| Compound | Symmetry | System | lab value | Functional | Result |
|---|---|---|---|---|---|
| baddeleyite-type titanium(IV) oxide | - | under 16 GPa | TiO2 (anatase, I41/amd) at ambient pressure: electron mass = 1 m_e (approximate) | PBEsol | mean electron effective mass 1.40 m_e |
| TeMoO6 | P4/mbm | - | - | PBEsol | volume 13.7 Å³/atom |
| InAl2B3N6 | P-6m2 | - | - | HSE06 | computed band gap 0.00 eV |
| Pb2SnTiO6 | P4mm | +2.4% uniaxial strain along [110] | - | r²SCAN | computed smallest direct gap 2.483 eV |